First-principles data

Compound & Symmetry & System & Functional & Remark & Result & experiment \\
\hline
ZrTiAg2Cu2In2 & P-4m2, #115 & - & hybrid DFT (HSE06) & - & electronic density of states near the Fermi level (within about 0.2 eV) 0.372 states/eV per atom & - \\
Ca4SnTe5 & I4/mmm, #139 & - & DFT (PBEsol) & - & hole effective mass m_h* harmonically averaged over directions 0.096 mₑ & - \\
Ag3PdNi & P2/m & at 8 GPa & hybrid DFT (HSE06) & - & calculated band gap 0.0 eV & - \\
Au2Ga2S3Se & C2, #5 & on the lattice of Ag2Ga2S3Se & DFT (LDA) & - & calculated direct band gap 0.651 eV & - \\
ScTaAg & P4/nmm & - & TM & - & V/N 19 Å³/atom & - \\
Ga5P4Sb & Imm2, #44 & -0.5% biaxial strain in the (100) plane & PBEsol+D3 & - & energy relative to the unstrained structure 0.589 meV atom⁻¹; ⟨σ_∥⟩ (tension positive) -0.857 GPa & - \\
MgHfNiZn & F-43m & - & DFT (PBEsol) & without LO-TO splitting & highest Γ-point phonon frequency 284 1/cm & - \\
TiAl3-type VPt3 & - & +1.5% uniaxial strain along [110] & r2SCAN+D3(BJ) & - & electronic density of states near the Fermi level (within about 0.2 eV) 0.769 states/eV per atom; Fermi velocity averaged over the Fermi surface 3.883 10⁵ m/s; spin polarization near E_F 43.87 %; maximum local spin moment 1.309 μ_B; energy relative to the unstrained structure 3.797 meV atom⁻¹; uniaxial normal stress (compression negative) 5.258 GPa & unstrained VPt3 (phase not stated): ordered moment = 1 μB (for V, 1.7 K, atomically ordered) \\